{"formula": "cubic In2O3", "case": "magnesium at the indium position neighboring magnesium at the indium position, charge -1, spin 1/2, on the In site with 6 O at a mean 2.18 Å and the In site with 6 O at a mean 2.19 Å, about C1 symmetry, nucleus: In with 5 O at 2.11 to 2.20 Å, 2.56 Å from the atom with the most spin", "xc": "PBEsol on HSE06 geometries", "remark": "this charge is never the stable one; the isotropic part lacks core polarization", "isotropic hyperfine coupling constant a_iso for ¹¹⁵In [MHz]": -140, "¹¹⁵In dipolar hyperfine coupling T (A∥ = A_iso + 2T) [MHz]": 1.65}
{"formula": "InP", "case": "carbon at the phosphorus position neighboring cadmium at the indium position, charge -1, spin 1/2, about C3v symmetry, nucleus: In with 1 C at 2.23 Å and 3 P at 2.59 to 2.61 Å, 2.23 Å from the atom with the most spin, mean of 3 alike", "xc": "PBEsol on HSE06 geometries", "remark": "the isotropic part lacks core polarization", "isotropic hyperfine coupling constant a_iso for ¹¹⁵In [MHz]": -130, "¹¹⁵In dipolar hyperfine coupling T (A∥ = A_iso + 2T) [MHz]": -1.33}
{"formula": "InGaZnO4", "sg": "P2/m, No. 10", "case": "tungsten at the indium position neighboring a vacant zinc site, Ga and Zn ordered in rows, charge 0, spin 1/2, on the In site with 6 O at a mean 2.19 Å, about C1 symmetry, nucleus: In with 6 O at 2.15 to 2.23 Å, 3.34 Å from the atom with the most spin", "xc": "PBEsol on HSE06 geometries", "remark": "sensitive to the k-mesh; the isotropic part lacks core polarization", "isotropic hyperfine coupling constant a_iso for ¹¹⁵In [MHz]": 748, "¹¹⁵In dipolar hyperfine coupling T (A∥ = A_iso + 2T) [MHz]": 3.82}
{"formula": "cassiterite (SnO2)", "case": "indium at the tin position neighboring antimony at the tin position, charge +1, spin 1/2, about Cs symmetry, nucleus: In with 6 O at 2.10 to 2.28 Å, part of the defect, 2.28 Å from the atom with the most spin", "xc": "r2SCAN on HSE06 geometries", "remark": "the isotropic part lacks core polarization", "isotropic hyperfine coupling constant a_iso for ¹¹⁵In [MHz]": -53.2, "¹¹⁵In dipolar hyperfine coupling T (A∥ = A_iso + 2T) [MHz]": -1.75}
{"formula": "wurtzite GaN", "sg": "P63mc", "case": "In on Ga's site next to a vacancy of N, charge +2, spin 1/2, about Cs symmetry, nucleus: In with 3 N at 2.10 to 2.11 Å, part of the defect and with the most spin", "xc": "DD-PBE0 on HSE06 geometries", "remark": "the isotropic part lacks core polarization", "isotropic hyperfine coupling constant a_iso for ¹¹⁵In [MHz]": 677, "¹¹⁵In dipolar hyperfine coupling T (A∥ = A_iso + 2T) [MHz]": 93.3}
{"formula": "β-Ga2O3", "sg": "C2/m", "case": "Be on Ga's site next to In on Ga's site, charge 0, spin 1/2, on the Ga site with 4 O at a mean 1.84 Å and the Ga site with 6 O at a mean 2.00 Å, about C1 symmetry, nucleus: In with 6 O at 2.06 to 2.22 Å, part of the defect, 2.22 Å from the atom with the most spin", "xc": "HSE06", "remark": "the isotropic part lacks core polarization", "isotropic hyperfine coupling constant a_iso for ¹¹⁵In [MHz]": -76.9, "¹¹⁵In dipolar hyperfine coupling T (A∥ = A_iso + 2T) [MHz]": -2.99}